Calculated properties

crystal; space group; system; method; result
TaNiPt; C2/m; (001) in-plane biaxial strain of +2%; CHGNet 0.3.0 (machine-learned potential); "energy relative to the unstrained structure 4.098 meV atom⁻¹; direction-averaged in-plane stress σ_ip (positive for tension) 2.006 GPa"
TaMo3Ru10Co2; I4/mmm; under 10 GPa; optB88-vdW; computed band gap 0.00 eV